Calculated properties

alpha-aluminum(III) oxide (R-3c), Y incorporated on the Al sublattice neighboring an O vacancy defect (Y_Al–v_O), net spin 1 μB at charge +1 and 0 μB at charge 0 by HSE06 + one-dimensional multiphonon theory (remark: other routes probably dominate; such values missed their lab check badly, and real capture can be far faster) => σn (direct multiphonon, 300 K, q = +1) 1.3e-20 cm², σn (direct multiphonon, 150 K, q = +1) 8.1e-21 cm², σn (direct multiphonon, 450 K, q = +1) 4.9e-20 cm², electron capture coefficient Cn at 300 K by direct multiphonon capture, initial charge state +1 2.4e-13 cm³/s, thermal activation energy of σn near 300 K, electron capture at q = +1 0.06 eV
reaction cyclo[CCCHCHCH]* → CCHCHCHC* on Al/Cu-terminated θ-CuAl2(101) by RPBE//rev-vdW-DF2 => Ea from the adsorbed reactant 1.45 eV
amorphous HfO2 on amorphous InGa3Zn2O8, O vacancy with added 2 F (charge 0; 1.4 Å into the amorphous HfO2 from the interface; nearest its centre are F at 0.8 Å, F at 1.6 Å and Hf at 1.9 Å) in a stack by PBEsol on HSE06 geometries (remark: atoms' shifts narrowly missed their lab check; one small model of the interface; includes a wider rearrangement of the stack) => initial-state O 1s BE shift due to the defect for the atom with the 3rd highest of 3 distinct values 3.0 Å from its center -0.33 eV, defect-induced ΔEB(O 1s) (initial state, one atom 3.0 Å from the defect center, 2nd highest of 3 distinct values there) -0.07 eV, defect-induced O 1s core-level binding energy shift (initial-state approximation, single atom at 3.0 Å from the defect centre, highest-valued of 3 groups there) 0.25 eV, initial-state O 1s binding energy shift due to the defect, for a single atom 3.1 Å from the defect centre -0.49 eV, initial-state Hf 4f binding energy shift due to the defect, for a single atom 3.1 Å from the defect centre -0.08 eV, initial-state O 1s binding energy shift due to the defect, for a single atom 3.2 Å from the defect centre -0.21 eV
gas-phase protolysis SiH(N(CH3)2)(NH2)2 + NH3 → Si(N(CH3)2)(NH2)3 + H2 by CCSD(T)//ωB97X-D3(BJ) (remark: the same calculation in ωB97M-V missed its lab check on activation energies) => enthalpy barrier at 298 K with respect to the free reactants on the singlet potential energy surface 149.8 kJ/mol